trigonal Cu4NiPtCo2 [P3m1, no. 156], (11-20)-oriented surface, 3.8 Å thick layer | r2SCAN+rVV10 | calculated E_gap 0.00 eV
SnSi8C [P1], neutral Si vacancy (site 7 of 8), 30-atom cell, from the pure elements | PET-MAD-S 1.6 (machine-learned potential) | formation enthalpy 3.35 eV
D022 VPt3 [I4/mmm], Ir substituting for Pt (site 2 of 2), 1 in 24 | r2SCAN meta-GGA | density of states within about 0.4 eV of the Fermi energy 0.870 states/eV per atom | spin polarization ratio near the Fermi energy 35.07 % | total spin magnetic moment of the cell 7.432 Bohr magnetons | max. atomic spin moment ms 1.328 Bohr magnetons
chalcopyrite copper indium sulfide | PET-OMat-S (machine-learned potential) | Hill-averaged shear modulus GH 24.74 GPa | VRH-averaged elastic modulus E 65.81 GPa | C11 82.89 GPa | C12 54.34 GPa | C13 55.45 GPa | C33 84.13 GPa
trigonal GaCu4Pd7 [P-3m1, no. 164], (10-10)-oriented surface, 11.0 Å thick layer | r2SCAN meta-GGA | E_surf 1.65 J/m^2
Cu2AuPd2, slab cut parallel to the (001) plane, approximately 9 Å in thickness, {110}-oriented in the parent tetragonal frame, nickel in place of the outermost palladium | HSEsol | density of states within about 0.2 eV of the Fermi energy 0.307 states/eV per atom | spin polarization ratio near the Fermi energy -6.89 % | max. atomic spin moment ms 1.004 Bohr magnetons
hexagonal Pt5Co [P-62m, no. 189] | DFT (PBEsol) | density of states within about 0.2 eV of the Fermi energy 1.418 states/eV per atom | spin polarization ratio near the Fermi energy -39.21 % | Hill-averaged shear modulus GH 73.68 GPa | VRH-averaged elastic modulus E 202.6 GPa | C11 403.1 GPa | C12 200.0 GPa
orthorhombic PdNa2S2 [Cmc21, no. 36], O substitutional on S (5-fold site), 1 out of 20 | r2SCAN meta-GGA | substitution energy 0.12 eV
hexagonal ScYB4 [P6/mmm, no. 191], Zr substitutional on Y, 1 out of 9 | DFT (PBEsol) | density of states within about 0.4 eV of the Fermi energy 0.309 states/eV per atom
tetragonal Cs2Cd2AsBi [P4mm, no. 99], Ga substitutional on Cd, 1 out of 8 | r2SCAN meta-GGA | substitution energy 0.41 eV
orthorhombic Al2Sr3Ge2 [Immm, no. 71], (010)-oriented surface, 4.8 Å thick layer | HSE06 hybrid DFT | density of states within about 0.2 eV of the Fermi energy 0.790 states/eV per atom
tetragonal AlNi8 [I4/mmm, no. 139] | PBEsol+DMFT | max. long-lived d moment (PM state) 0.225 Bohr magnetons | maximum instantaneous local moment of a d shell 1.024 Bohr magnetons | quasiparticle mass renormalization 1.947
Ag2GeS2Te [Imm2], (010) surface, 17.8 Å film | SevenNet-l3i5 (machine-learned potential) | E_surf 0.19 J/m^2
InMnF3 [Ama2], (100) surface, 8.1 Å film | HISS (remark: not the ground state; doubtful: it includes the strain energy of another functional's geometry) | E_surf 0.23 J/m^2
rhombohedral Al6Ga2Ag3 [R-3m, no. 166], Si substitutional on Al (next to 9 Al and 3 Ga), 1 out of 24 | BEEF-vdW | density of states within about 0.4 eV of the Fermi energy 0.344 states/eV per atom
trigonal MoW3Si2C6 [P3m1, no. 156], neutral vacant Si site (site 1 of 2), supercell size: 48 atoms, reference: pure elements | HSE06 hybrid DFT (remark: doubtful: it includes the strain energy of another functional's geometry) | formation enthalpy 4.17 eV
tetragonal Rh2LaSi2N [I4/mmm, no. 139] | HSE06 hybrid DFT | density of states within about 0.4 eV of the Fermi energy 0.272 states/eV per atom
orthorhombic La2SrO4 [Cmcm, no. 63], Ba substitutional on La, 12.5% Ba doping | r2SCAN meta-GGA | length of lattice vector a 3.580 angstrom | length of lattice vector b 11.96 angstrom | cell length c 11.50 angstrom | average distance from the dopant site to its 6 nearest neighbors 2.650 angstrom | ΔV_atom/V_atom 1.254 %
monoclinic Cu2B2S2TeSe [C2, no. 5] | HSE06 hybrid DFT | E_form -0.24 eV atom⁻¹
monoclinic IrRb4O4 [C2/m, no. 12], (010)-oriented surface, 12.9 Å thick layer | HSE03 | calculated E_gap 1.42 eV
Au4In3Sn3 [P3m1], Ag substituting for Au (site 1 of 4), 1 in 12 | r2SCAN+SOC | density of states within about 0.4 eV of the Fermi energy 0.350 states/eV per atom
alpha-TeO2 [P41212], P substituting for Te, 1 in 8 | r2SCAN+rVV10 | total spin magnetic moment of the cell 1 Bohr magnetons | max. atomic spin moment ms 0.061 Bohr magnetons
orthorhombic AlGa3N2P2 [Amm2, no. 38] | r2SCAN meta-GGA | length of lattice vector a 3.504 angstrom | length of lattice vector b 7.069 angstrom | cell length c 9.871 angstrom
monoclinic CoRh2Se6 [C2/m, no. 12], (110)-oriented surface, 7.2 Å thick layer | DFT (PBEsol) | density of states within about 0.2 eV of the Fermi energy 0.749 states/eV per atom